r²SCAN+SOC run on calcium pyroantimonate (Fd-3m), valence-band holes (remark: The undoped crystal's own electrons and holes change the coefficient by 10 μV/K or more up to 10¹⁹ per cm³ at 600 K and up to 10²⁰ at 900 K, and the second set's often at heavier doping and lower temperature too. Those values, of which some even have their sign reversed, hang on the gap, and on giving electrons and holes the same relaxation time. r2SCAN usually makes a gap too narrow. HSE06 gives these bands a gap of 1.44 eV) finished: S (600 K, doping 1e+18 cm⁻³) = -176 uV/K, S (600 K, doping 1e+19 cm⁻³) = 563 uV/K, S (600 K, doping 1e+20 cm⁻³) = 415 uV/K, S (600 K, doping 1e+21 cm⁻³) = 219 uV/K
HSE06+SOC run on tantalum trisulfide (P21/m), electrons in the conduction band finished: S (600 K, doping 1e+18 cm⁻³) = -256 uV/K, S (600 K, doping 1e+19 cm⁻³) = -332 uV/K, S (600 K, doping 1e+20 cm⁻³) = -159 uV/K, S (600 K, doping 1e+21 cm⁻³) = -24 uV/K
r²SCAN+SOC run on Y3AlO6 (Cmc21), electrons in the conduction band finished: S (600 K, doping 1e+18 cm⁻³) = -686 uV/K, S (600 K, doping 1e+19 cm⁻³) = -489 uV/K, S (600 K, doping 1e+20 cm⁻³) = -301 uV/K, S (600 K, doping 1e+21 cm⁻³) = -140 uV/K
r²SCAN+SOC run on Na2AgAs (Cmcm), valence-band holes (remark: The undoped crystal's own electrons and holes change the coefficient by 10 μV/K or more up to 10¹⁸ per cm³ at 900 K, and the second set's often at heavier doping and lower temperature too. Those values hang on the gap, and on giving electrons and holes the same relaxation time. r2SCAN usually makes a gap too narrow. HSE06 gives these bands a gap of 1.22 eV) finished: S (600 K, doping 1e+18 cm⁻³) = 657 uV/K, S (600 K, doping 1e+19 cm⁻³) = 459 uV/K, S (600 K, doping 1e+20 cm⁻³) = 266 uV/K, S (600 K, doping 1e+21 cm⁻³) = 101 uV/K
HSE06+SOC run on MgCd2O3 (Cc), electrons in the conduction band finished: S (600 K, doping 1e+18 cm⁻³) = -414 uV/K, S (600 K, doping 1e+19 cm⁻³) = -223 uV/K, S (600 K, doping 1e+20 cm⁻³) = -76 uV/K
HSE06+SOC run on FeSi4P4 (P1), valence-band holes finished: S (600 K, doping 1e+18 cm⁻³) = 619 uV/K, S (600 K, doping 1e+19 cm⁻³) = 423 uV/K, S (600 K, doping 1e+20 cm⁻³) = 244 uV/K, S (600 K, doping 1e+21 cm⁻³) = 127 uV/K
r²SCAN+SOC run on CsTbS2 (R-3m), electrons in the conduction band finished: S (600 K, doping 1e+18 cm⁻³) = -604 uV/K, S (600 K, doping 1e+19 cm⁻³) = -407 uV/K, S (600 K, doping 1e+20 cm⁻³) = -216 uV/K, S (600 K, doping 1e+21 cm⁻³) = -71 uV/K
r²SCAN+SOC run on Mg2CdSeS2 (Cmc21), valence-band holes finished: S (600 K, doping 1e+18 cm⁻³) = 728 uV/K, S (600 K, doping 1e+19 cm⁻³) = 530 uV/K, S (600 K, doping 1e+20 cm⁻³) = 335 uV/K, S (600 K, doping 1e+21 cm⁻³) = 162 uV/K